Within DFT (r2SCAN), a Ga atom (bonded to 4 O; 3.59 Å from the defect) at interstitial H (charge -1; as H on metal; nearest metals Ga at 1.6 Å, In at 2.5 Å, Ga at 2.7 Å, Ga at 2.8 Å and In at 3.5 Å) in non-crystalline In-Ga oxide of metal composition In:Ga = 1:2 (remark: not checked against measurements; a learned potential made the glass; usually not the lowest form at this charge; includes a lasting rearrangement of the glass; without the cell's charged background, about 0.2 eV higher per unit of positive charge; with the core hole its sign may differ) is found to have an initial-state contribution to the Ga 1s binding energy shift from the average over Ga atoms in the defect-free film of -0.35 eV and a ΔEB(Ga 1s, initial state) with respect to the same site in the defect-free cell of -0.04 eV.
A Ga atom (bonded to 5 O; 2.71 Å from the defect) at interstitial H (charge +1; as a hydroxyl; nearest metals Ga at 2.7 Å, Ga at 2.7 Å, In at 2.8 Å, In at 2.8 Å and In at 3.0 Å) in In-Ga-Zn oxide (amorphous, 4:1:1 metal atomic ratio) was studied in DFT (r2SCAN) (remark: not checked against measurements; a learned potential made the glass; without the cell's charged background, about 0.2 eV higher per unit of positive charge; with the core hole its sign may differ), where its initial-state contribution to the Ga 1s binding energy shift from the average over Ga atoms in the defect-free film equals -0.16 eV and its ΔEB(Ga 1s, initial state) with respect to the same site in the defect-free cell equals -0.28 eV.
Within DFT (r2SCAN), a Ga atom (neighbours O at 1.95, 1.96, 1.98 and 2.12 Å; H at 1.55 Å; nearest metal Ga at 2.82 Å; 1.55 Å from the defect) at interstitial H (charge -1; as H on metal; nearest metals Ga at 1.5 Å, Zn at 2.1 Å, Ga at 2.7 Å, Zn at 2.9 Å and Ga at 3.1 Å) in non-crystalline Ga-Zn oxide of metal composition Ga:Zn = 1:1 (remark: not checked against measurements; a learned potential made the glass; usually not the lowest form at this charge; includes a lasting rearrangement of the glass; without the cell's charged background, about 0.2 eV higher per unit of positive charge; with the core hole its sign may differ) is found to have an initial-state contribution to the Ga 1s binding energy shift from the average over Ga atoms in the defect-free film of 0.03 eV and a ΔEB(Ga 1s, initial state) with respect to the same site in the defect-free cell of -0.30 eV.
Within DFT (r2SCAN), a Ga atom (neighbours O at 1.90, 1.91, 1.97 and 2.05 Å; H at 1.57 Å; nearest metal Ga at 3.04 Å; 1.57 Å from the defect) at interstitial H (charge -1; as H on metal; nearest metals Ga at 1.6 Å, Ga at 2.5 Å, Ga at 3.0 Å, Ga at 3.2 Å and Ga at 3.3 Å) in amorphous Ga2O3 (remark: not checked against measurements; a learned potential made the glass; usually not the lowest form at this charge; includes a lasting rearrangement of the glass; without the cell's charged background, about 0.2 eV higher per unit of positive charge; with the core hole its sign may differ) is found to have an initial-state contribution to the Ga 1s binding energy shift from the average over Ga atoms in the defect-free film of -0.55 eV and a ΔEB(Ga 1s, initial state) with respect to the same site in the defect-free cell of -0.76 eV.
A Ga atom (bonded to 5 O; 3.56 Å from the defect) at an O vacancy holding one H (charge -1; as H on metal; the missing O was bonded to 2 Ga and 1 Zn; nearest metals Ga at 1.4 Å, Zn at 1.8 Å, Ga at 2.2 Å, Ga at 3.1 Å and Ga at 3.2 Å) in non-crystalline Ga-Zn oxide of metal composition Ga:Zn = 2:1 was studied in DFT (r2SCAN) (remark: not checked against measurements; a learned potential made the glass; metals trap two of the electrons; without the cell's charged background, about 0.2 eV higher per unit of positive charge; with the core hole its sign may differ), where its initial-state contribution to the Ga 1s binding energy shift from the average over Ga atoms in the defect-free film equals 0.10 eV and its ΔEB(Ga 1s, initial state) with respect to the same site in the defect-free cell equals 0.02 eV.
A Ga atom (neighbours O at 1.82, 1.86 and 1.94 Å; H at 1.66 Å; nearest metal In at 3.16 Å; 1.66 Å from the defect) at an O vacancy holding one H (charge +1; as H on metal; the missing O was bonded to 2 In and 1 Ga; nearest metals Ga at 1.9 Å, In at 2.1 Å, In at 2.4 Å, Ga at 3.0 Å and In at 3.1 Å) in non-crystalline In-Ga oxide of metal composition In:Ga = 2:1 was studied in DFT (r2SCAN) (remark: not checked against measurements; a learned potential made the glass; without the cell's charged background, about 0.2 eV higher per unit of positive charge; with the core hole its sign may differ), where its initial-state contribution to the Ga 1s binding energy shift from the average over Ga atoms in the defect-free film equals 0.55 eV and its ΔEB(Ga 1s, initial state) with respect to the same site in the defect-free cell equals 0.51 eV.
A Ga atom (neighbours O at 1.85, 1.86, 1.89, 1.94 and 2.25 Å; nearest metal Ga at 2.91 Å) in non-crystalline Ga-Zn oxide of metal composition Ga:Zn = 5:1 (quenched structure 5, no defects) was studied in DFT (r2SCAN) (remark: not checked against measurements; a learned potential made the glass), where its initial-state contribution to the Ga 1s binding energy shift from the average over Ga atoms in the defect-free film equals 0.09 eV.
A Ga atom (bonded to 4 O; 3.16 Å from the defect) at interstitial H (charge +1; as a hydroxyl; nearest metals Zn at 2.4 Å, Ga at 2.7 Å, Zn at 2.8 Å, Ga at 2.8 Å and Zn at 2.9 Å) in amorphous InGaZnO4 of low density (5.53 g/cm³) was studied in DFT (r2SCAN) (remark: not checked against measurements; a learned potential made the glass; without the cell's charged background, about 0.2 eV higher per unit of positive charge; with the core hole its sign may differ), where its initial-state contribution to the Ga 1s binding energy shift from the average over Ga atoms in the defect-free film equals 0.16 eV and its ΔEB(Ga 1s, initial state) with respect to the same site in the defect-free cell equals 0.03 eV.
Within DFT (r2SCAN), a Ga atom (neighbours O at 1.80, 1.81, 1.85 and 1.91 Å; nearest metal Ga at 2.85 Å; 2.44 Å from the defect) at interstitial H (charge +1; as a hydroxyl; nearest metals Ga at 2.4 Å, Ga at 2.5 Å, Ga at 2.5 Å, Zn at 2.6 Å and In at 3.1 Å) in amorphous In-Ga-Zn oxide (In:Ga:Zn = 1:3:2) (remark: not checked against measurements; a learned potential made the glass; without the cell's charged background, about 0.2 eV higher per unit of positive charge; with the core hole its sign may differ) is found to have an initial-state contribution to the Ga 1s binding energy shift from the average over Ga atoms in the defect-free film of 0.30 eV and a ΔEB(Ga 1s, initial state) with respect to the same site in the defect-free cell of 0.59 eV.
Within DFT (r2SCAN), a Ga atom (bonded to 4 O; 3.54 Å from the defect) at an O vacancy holding one H (charge +1; as H on metal; the missing O was bonded to 2 Ga and 1 Zn; nearest metals Ga at 1.7 Å, Ga at 2.2 Å, Zn at 2.7 Å, Ga at 2.9 Å and Ga at 3.5 Å) in In-Ga-Zn oxide (amorphous, 1:4:1 metal atomic ratio) (remark: not checked against measurements; a learned potential made the glass; without the cell's charged background, about 0.2 eV higher per unit of positive charge; with the core hole its sign may differ) is found to have an initial-state contribution to the Ga 1s binding energy shift from the average over Ga atoms in the defect-free film of 0.01 eV and a ΔEB(Ga 1s, initial state) with respect to the same site in the defect-free cell of -0.04 eV.
A Ga atom (bonded to 4 O; 3.08 Å from the defect) at an O vacancy holding two H (charge +2; as one H on metal and a hydroxyl; the missing O was bonded to 3 Ga; nearest metals Ga at 1.9 Å, Ga at 2.0 Å, Ga at 2.4 Å, In at 3.3 Å and Ga at 3.3 Å) in non-crystalline In-Ga oxide of metal composition In:Ga = 1:1 was studied in DFT (r2SCAN) (remark: not checked against measurements; a learned potential made the glass; without the cell's charged background, about 0.2 eV higher per unit of positive charge; with the core hole its sign may differ), where its initial-state contribution to the Ga 1s binding energy shift from the average over Ga atoms in the defect-free film equals -0.30 eV and its ΔEB(Ga 1s, initial state) with respect to the same site in the defect-free cell equals 0.09 eV.
A Ga atom (bonded to 4 O; 2.83 Å from the defect) at an O vacancy (charge +2; the missing O was bonded to 2 In and 1 Ga; nearest metals In at 1.7 Å, Ga at 2.1 Å, In at 2.5 Å, Ga at 2.8 Å and Zn at 3.0 Å) in amorphous In-Ga-Zn oxide (In:Ga:Zn = 2:3:1) was studied in DFT (r2SCAN) (remark: not checked against measurements; a learned potential made the glass; includes a lasting rearrangement of the glass; without the cell's charged background, about 0.2 eV higher per unit of positive charge; with the core hole its sign may differ), where its initial-state contribution to the Ga 1s binding energy shift from the average over Ga atoms in the defect-free film equals 0.05 eV and its ΔEB(Ga 1s, initial state) with respect to the same site in the defect-free cell equals 0.11 eV.